First-principles data

Within r²SCAN, Se on the O site in trigonal silver fulminate (AgNCO) (space group R3̄) (site fraction 1/6) is found to have a computed largest Eg near the Fermi energy of 2.300 eV and a computed occupied-unoccupied gap of 2.300 eV.

The (101) face of tetragonal PdNi₂Al₃ (space group P4/mmm) (film thickness 11.1 Å) was studied in HISS, where its vacuum work function equals 4.45 eV.

Within r²SCAN, the (101̄0) face of rhombohedral BaRh₂In (space group R3̄m) (film thickness 6.7 Å) is found to have a γ_surf of 1.17 J/m^2.

The (010) face of beta-RbCO₂ (film thickness 11.3 Å) was studied in r²SCAN, where its mean distance to the closest neighbouring atom equals 1.656 Å, its slab thickness between the outermost nuclei equals 9.591 Å and its minimum atomic pair distance r_min equals 1.222 Å.